Simulation summary

When HfSi$_2$C$_3$ in P3m1 is calculated with PET-OMat-S (machine-learned potential), the formation energy from the elements is -0.07 eV per atom.
When Sn2InN in P63/mmc is calculated with LDA, the formation energy from the elements is 0.07 eV per atom.
We ran PBE on CuCr$_2$S$_4$ in Fd$\bar{3}$m and found that its formation energy from the elements is -0.64 eV per atom.
We ran BLYP on YZnGaO4 in R3m (remark: doubtful: it includes the strain energy of another functional's geometry) and found that its formation energy from the elements is -2.43 eV per atom.
We ran PET-OMAD-S (machine-learned potential) on trigonal GeSb$_2$Te$_4$ (remark: doubtful: it includes the strain energy of another functional's geometry) and found that its formation energy from the elements is -0.02 eV per atom. In the lab, it shows a formation enthalpy of -79.14 kJ/mol (layered tetradymite-like, 298 K, silver-saturated, extrapolated from 455-505 K, EMF of galvanic cells).
We ran rVV10 on ScGe$_2$SbSe$_5$ in P3m1 and found that its formation energy from the elements is -0.64 eV per atom.
We ran PBEsol on CsEuGa4H4 in P2/m and found that its formation energy from the elements is -0.28 eV per atom.
When YSc$_4$GaN$_6$ in C2 is calculated with PBE, the formation energy from the elements is -1.47 eV per atom.
When TaNbS$_5$ in Amm2 is calculated with SevenNet-0 (machine-learned potential) (remark: doubtful: it relaxed to a cell whose proportions differ from the given one's by over 8%), the formation energy from the elements is -0.69 eV per atom.
When Na$_2$RuO$_3$ in C2/m is calculated with r2SCAN (remark: doubtful: it includes the strain energy of another functional's geometry), the formation energy from the elements is -1.57 eV per atom.
We ran r2SCAN+rVV10 on CuSn$_3$O$_4$ in P4mm (remark: doubtful: it includes the strain energy of another functional's geometry) and found that its formation energy from the elements is -1.21 eV per atom.
When ordered Mg$_{0.4}$Hg$_{0.6}$S$_{0.2}$Te$_{0.8}$ in Cm is calculated with SCAN (remark: doubtful: it includes the strain energy of another functional's geometry), the formation energy from the elements is -0.52 eV per atom.